DFT results

Task: estimate the ωB97M-V//ωB97X-D3(BJ) result for gaseous CoCp(CO)(thf) (name: carbonyl(cyclopentadienyl)(tetrahydrofuran)cobalt) (remark: a ground state's spin is unsure; spin-contaminated).
Answer: Co 3d contribution to the orbital from which the electron is removed in vertical ionisation 45 %, C 2p contribution to the orbital from which the electron is removed in vertical ionisation 43 % and rms radius of the hole orbital for vertical ionization 1.8 Å